Computed values

DFT-r2SCAN run on HfZrTi2Si8 (space group Amm2), +2% biaxial strain in the (001) plane, other dimensions held finished: mean NN distance = 2.566 Å, shortest Ti–X distance (X in the first shell) = 2.660 Å, distance from titanium to the furthest atom in its first coordination sphere = 2.815 Å
DFT-PBEsol run on HfSi5N8 (space group Pm), +3.6% biaxial strain in the (001) plane, other dimensions held finished: mean NN distance = 1.786 Å, shortest N–X distance (X in the first shell) = 1.713 Å, distance from nitrogen to the furthest atom in its first coordination sphere = 1.846 Å
DFT-PBEsol run on θ-TaN, +1.5% biaxial strain in the (0001) plane, other dimensions held finished: mean NN distance = 2.237 Å, shortest N–X distance (X in the first shell) = 2.237 Å, distance from nitrogen to the furthest atom in its first coordination sphere = 2.237 Å
DFT-PBEsol run on thortveitite-type In2Ge2O7 (space group C2/m), +3% biaxial strain in the (001) plane, other dimensions held finished: mean NN distance = 1.848 Å, shortest Ge–X distance (X in the first shell) = 1.747 Å, distance from germanium to the furthest atom in its first coordination sphere = 1.788 Å
DFT-PBEsol run on Fe2PdPt (space group P3m1), on the lattice of Fe2PdNi finished: mean NN distance = 2.503 Å, mean bond length between the Pt site and its 12 nearest neighbours = 2.619 Å
DFT-PBE run on zinc-blende AlAs (space group F-43m), +3% shear strain between [001] and [110] finished: mean NN distance = 2.467 Å, shortest Al–X distance (X in the first shell) = 2.467 Å, distance from aluminum to the furthest atom in its first coordination sphere = 2.498 Å
DFT-PBE run on TiSiO4 (space group I4_1md), on the lattice of GeSiO4 finished: mean NN distance = 1.778 Å, mean bond length between the Ti site and its 6 nearest neighbours = 1.923 Å
DFT-PBEsol run on In5GaTe2Se4, two-dimensional crystal, -3% biaxial strain in its plane finished: mean NN distance = 2.617 Å, separation of the outermost nuclei along the surface normal = 5.707 Å, shortest Ga–X distance (X in the first shell) = 2.462 Å, distance from gallium to the furthest atom in its first coordination sphere = 2.600 Å
DFT-PBEsol run on MgSiPAs (space group R3m), +3% biaxial strain in the (0001) plane, other dimensions held finished: mean NN distance = 2.383 Å, shortest P–X distance (X in the first shell) = 2.473 Å, distance from phosphorus to the furthest atom in its first coordination sphere = 2.629 Å
DFT-PBE run on o-HfO2 (space group Pca2_1), +3% uniaxial strain along [100], other dimensions held finished: mean NN distance = 2.062 Å, shortest Hf–X distance (X in the first shell) = 2.040 Å, distance from hafnium to the furthest atom in its first coordination sphere = 2.419 Å
DFT-PBE run on beta′-NbRu, +1.2% shear strain between [110] and [001] finished: mean NN distance = 2.736 Å, shortest Ru–X distance (X in the first shell) = 2.736 Å, distance from ruthenium to the furthest atom in its first coordination sphere = 3.413 Å
DFT-PBE run on Zr3TiO8 (space group I-42m), +2% biaxial strain in the (001) plane, other dimensions held finished: mean NN distance = 2.009 Å, shortest O–X distance (X in the first shell) = 1.872 Å, distance from oxygen to the furthest atom in its first coordination sphere = 2.256 Å
DFT-PBEsol run on Ta2TiVC4 (space group P2/m), +3% biaxial strain in the (001) plane, other dimensions held finished: mean NN distance = 2.195 Å, shortest C–X distance (X in the first shell) = 2.182 Å, distance from carbon to the furthest atom in its first coordination sphere = 2.238 Å
DFT (LDA) run on SrSe (space group Fm-3m), +3.6% shear strain between [001] and [110] finished: mean NN distance = 3.068 Å, shortest Sr–X distance (X in the first shell) = 3.068 Å, distance from strontium to the furthest atom in its first coordination sphere = 3.068 Å
DFT-PBEsol run on Ta3SiC4 (space group P-43m), +1.5% shear strain between [001] and [110] finished: mean NN distance = 1.975 Å, shortest Ta–X distance (X in the first shell) = 2.077 Å, distance from tantalum to the furthest atom in its first coordination sphere = 2.087 Å
DFT-r2SCAN run on Pt2La (space group Fd-3m), on the lattice of Mg2La finished: mean NN distance = 3.284 Å, mean bond length between the Pt site and its 6 nearest neighbours = 3.105 Å